Simulation summary

PBEsol gives a substitutional Se impurity at the Br site (Se_Br) (site 3 of 4) in Sc7CBr12 (space group R3, rhombohedral) (1 in 24) a substitutional energy of 0.7 eV.